Calculated properties

Within HSE06 on r2SCAN geometries, an O atom (bonded to 1 In and 2 Ga; 3.25 Å from the defect) at an O vacancy holding one H (charge +1; as H on metal; the missing O was bonded to 2 In and 1 Ga; nearest metals Ga at 1.7 Å, In at 2.2 Å, In at 2.3 Å, In at 3.6 Å and In at 3.7 Å) in amorphous In-Ga oxide (In:Ga = 1:1) (remark: such values missed their lab check; a learned potential made the glass) is found to have an oxygen-17 quadrupolar coupling C_Q of 5.17 MHz.
A Ta atom (bonded to 2 O at 2.01 to 2.02 Å and 4 N at 2.11 to 2.38 Å; bonded to the added O; in the electrode's outer plane) at interstitial O (1.9 Å into the amorphous HfO2 from the electrode's outer plane) in a stack of sandwich of non-crystalline HfO₂ between TaN(001) slabs (oxygen content raised by 4.8 atoms per nm²) was studied in r2SCAN ΔSCF (remark: atoms' shifts narrowly missed their lab check; one small model of the interface; the stack has a lower, rebuilt form; includes a wider rearrangement of the stack), where its Ta 4f BE shift vs. the same atom without the defect equals -0.10 eV.
Within transition-state theory with Eckart tunneling on ωB97M-V//ωB97X-D3(BJ), the gas-phase ligand-exchange reaction SiBr₄ + SiH(CH₃)₃ → SiHBr₃ + SiBr(CH₃)₃ (remark: not checked against measurements) is found to have a log10 of the fraction of collisions leading to reaction at 100 °C (high-pressure limit) of -27.4, a log10 of the fraction of collisions leading to reaction at 200 °C (high-pressure limit) of -22.7, a log10 of the fraction of collisions leading to reaction at 300 °C (high-pressure limit) of -19.6 and a log10 of the fraction of collisions leading to reaction at 400 °C (high-pressure limit) of -17.5.
a single V adatom on Ta(110) was studied in DFT-PBEsol (remark: the same calculation in r2SCAN+rVV10 missed its lab check on barriers), where its surface migration energy by the hopping mechanism, easiest direction equals 0.377 eV.
Within LAK on r2SCAN geometries, an In atom (bonded to 5 O; to 6 O without the defect; 3.92 Å from the defect) at interstitial H (charge -1; as H on metal; nearest metals Ga at 1.6 Å, In at 2.1 Å, In at 2.6 Å, In at 3.2 Å and In at 3.5 Å) in amorphous ternary oxide containing indium and gallium in a mole ratio of 2 to 1 (remark: such values missed their lab check, which had only other elements; a learned potential made the glass; usually not the lowest form at this charge) is found to have a C_Q(¹¹⁵In) of 297 MHz.
Within DFT (r2SCAN), vacancy-mediated Hf diffusion in iridium monosilicide (IrSi) [Pnma] (on Ir's site, paired with a vacancy of Ir, axes b < a < c) is found to have a hafnium Bader net charge in the minimum-energy state of 1.74 e, a local magnetic moment on Hf in the most stable configuration of 0 μ_B, a ground-state relaxation volume of 2.8 Å3, a minimum Hf-Si distance in the ground state of 2.59 Å and a minimum Hf-Ir distance in the ground state of 2.73 Å.
gaseous Co(CO)(NO)(NMe3) (name: carbonyl(nitrosyl)(trimethylamine)cobalt) was studied in binary-encounter-Bethe (BEB) theory on G0W0 levels//ωB97X-D3(BJ) (remark: not checked against measurements; spin-contaminated), where its total electron-impact ionization cross section at the peak equals 22.1 Å² and its incident electron energy at maximum ionization cross section equals 88 eV.
Within rev-vdW-DF2, the reaction cyclo[CH2CHCHCHCHCHCHCH]* → cyclo[CHCHCHCHCHCHCHCH]* + H* on Al/Cu-terminated η2-CuAl(001) (axes b < c < a) (remark: this method missed its lab check) is found to have a barrier height from the adsorbed reactant to the transition state of 0.90 eV.